## YMg5Pd2 [Immm]
r2SCAN meta-GGA results
resistivity times mean free path along worst axis: 15.0 ×10⁻¹⁶ Ω m²